DFT results

Compound, Space group, System, Method, Mean atomic volume [Å^3/atom]
GeSi₂, "C2/c, no. 15", -1.2% biaxial strain in the (001) plane, PET-OMAD-S (machine-learned potential), 20.4
Pb₄Se₃Te, "Pm3̄m, no. 221", -3.6% uniaxial strain along [111], PET-MAD-S 1.6 (machine-learned potential), 30.8